Compound & Symmetry & Theory & Remark & Energy of mixing from RbGaF3 and KGaF3 in the P-1 structure [meV/atom] \\
\hline
KRbGa2F6 & P1 & PBEsol+D3(BJ) & doubtful: it includes the strain energy of another functional's geometry & 2.206 \\